DFT results

Compound  Symmetry  Case  Theory  Remark  Result
cubic ZnS  -  pair made of an Ag-on-Zn substitution and a S-site vacancy, charge +1, atom: Ag with 3 S at 2.42 Å, part of the defect  DFT (r2SCAN)  -  ground-state Bader charge of Ag 0.34 e
wurtzite ZnO  P63mc  Ag on Zn's site next to F on O's site, charge 0, atom: Ag with 3 O at 2.23 Å and 1 F at 2.55 Å, part of the defect  DFT (r2SCAN)  -  ground-state Bader charge of Ag 0.55 e
silver interstitial in hydrogenated SiCN glass, 21 at.% hydrogen  -  charge 0, mean over cells  DFT (r2SCAN)  the glass is a bond-switching model; charge or spin leaves the guest in some cells  Ag Bader charge, transition-state configuration of migration 0.48 e; total magnetic moment at the transition state of migration 1 Bohr magnetons; dNN(Ag) at the migration transition state 1.89 angstrom; elastic strain energy of the glass network at the migration transition state 1.48 eV
cubic Nb  Im3̄m, no. 229  Agᵢ migration  DFT (r2SCAN)  -  Bader atomic charge of silver in the transition-state configuration -1.19 e; μ(Ag) at the transition state 0 Bohr magnetons; relaxation volume at the saddle point 27.2 Å3; minimum Ag-Nb distance at the transition state 2.45 angstrom
single Ag atom inserted into an organosilicate glass network (SiCOH) with a 2:3 ratio of methyl groups to Si atoms  -  charge 0, mean over cells  DFT (r2SCAN)  the glass is a bond-switching model  Ag Bader charge, transition-state configuration of migration 0.08 e; total magnetic moment at the transition state of migration 1 Bohr magnetons; dNN(Ag) at the migration transition state 2.31 angstrom; elastic strain energy of the glass network at the migration transition state 0.14 eV
hexagonal Ti₃SiC₂  P6₃/mmc, no. 194  Agᵢ migration  DFT (r2SCAN)  -  silver Bader net charge in the minimum-energy state -1.04 e; μ(Ag) in the lowest-energy state 0 Bohr magnetons; ΔV_rel (ground state) 17.1 Å3; shortest Ag–Si interatomic distance in the most stable configuration 2.38 angstrom; shortest Ag–Ti interatomic distance in the most stable configuration 2.76 angstrom